DFT results

We ran PBE+D3(BJ) on a sheet of HfSnS3Se in Cm (1 layer) and found that its cleavage energy is 0.34 J/m².

When a (001) slab of monoclinic CoIrSi$_{2}$ in P2$_{1}$ (slab thickness = 9.2 Å) is calculated with PBEsol, the work function is 4.72 eV.